Simulation summary

- α-InCuSe2, on the HSE06 structure: G0W0 from HSE06 computed least direct gap 1.10 eV [experiment: band gap = 1.0 eV]
- Mn3ZnO10 (space group P1, #1): HSE computed least direct gap 3.42 eV